{"compound": "ordered In0.5Ga0.5Se", "space_group": "R3m, no. 160", "method": "revPBE+D3(BJ)", "hole mass (harmonic mean over directions) [m_e]": 0.139}
{"compound": "(11-20) ordered PbSe0.5Te0.5 surface", "space_group": "R-3m, no. 166", "system": "4.4 Å thick", "method": "DFT (PBE)", "electron affinity [eV]": 3.41}
{"compound": "CoCuAl intermetallic", "space_group": "F-43m, no. 216", "system": "(110) surface plane, 9.7 Å thick", "method": "DFT (PBEsol)", "work function [eV]": 4.62}
{"compound": "bcc Au", "system": "neutral monovacancy (VAu), 32-atom simulation cell", "method": "r²SCAN+D4", "density of states within about 0.4 eV of the Fermi level [states/eV per atom]": 0.268}
{"compound": "TiCo5 intermetallic", "space_group": "R32, no. 155", "method": "PET-OMat-S (machine-learned potential)", "bulk modulus [GPa]": 171}
{"compound": "ordered Ga0.25Al0.75N", "space_group": "P-42m, no. 111", "system": "substitutional tin impurity at the gallium site (SnGa), (001)-oriented, in-plane biaxial strain of -3%, 1 of 4 sites doped", "method": "DFT (PBEsol)", "substitution energy [eV]": 3.54}
{"compound": "scandium vanadium nickel nitride ScVNi3N5", "space_group": "Amm2, no. 38", "method": "DFT (PBEsol)", "density [g/cm³]": 4.147, "mean distance to the nearest neighbour [Å]": 1.780, "lattice constant a [Å]": 3.186, "lattice constant b [Å]": 9.165, "lattice constant c [Å]": 9.378, "mean distance from V to its 3 nearest neighbours [Å]": 1.799}
{"compound": "(100) Ga3P2As surface", "space_group": "I-4m2, no. 119", "system": "5.8 Å thick", "method": "HSE06@PBE", "ionization potential [eV]": 5.60}
{"compound": "Si2CGe", "space_group": "P3m1, no. 156", "system": "neutral oxygen at an interstitial site (O_i), 32-atom simulation cell", "method": "DFT (PBE)", "density of states within about 0.4 eV of the Fermi level [states/eV per atom]": 0.135}
{"compound": "Mg3PSb", "space_group": "Cmme, no. 67", "method": "PET-OMAD-S (machine-learned potential)", "bulk modulus [GPa]": 46}
{"compound": "ordered AlP0.5As0.5", "space_group": "R3m, no. 160", "system": "neutral vacancy on the aluminum sublattice (VAl) (next to 1 As and 3 P), 28-atom simulation cell", "method": "DFT (PBEsol)", "remark": "doubtful: the moment doesn't fit the electron count, so bands are partly filled on this k-mesh", "net spin moment of the cell [μB]": 1.665, "largest spin moment on one atom [μB]": 0.144}
{"compound": "ordered Mg0.2Zn0.8O", "space_group": "R-3m, no. 166", "system": "neutral vacancy on the magnesium sublattice (VMg), 40-atom simulation cell", "method": "DFT (PBE)", "mean outward shift of the defect site's first shell of neighbours [Å]": 0.149, "largest shift of a host atom [Å]": 0.152}
{"compound": "(001) B1 PbSe surface", "system": "6.2 Å thick", "method": "DFT-LDA", "surface energy [J/m²]": 0.27}
{"compound": "(11-20) ordered Mg0.5Zn0.5Te surface", "space_group": "P3m1, no. 156", "system": "6.6 Å thick", "method": "HSE06@PBE", "calculated band gap [eV]": 2.98}
{"compound": "indium gallium aluminum nitride In2Ga3AlN6", "space_group": "Cm, no. 8", "method": "AM05", "volume [Å³ per atom]": 12.7}
{"compound": "PtTe2", "system": "(10-10) film, about 14 Å thick, with S for the outermost Te", "method": "DFT (PBE)", "mean distance to the nearest neighbour [Å]": 2.607, "height between the outermost atoms [Å]": 11.90, "distance from a replaced site to the nearest atom of the rest of the film [Å]": 2.453}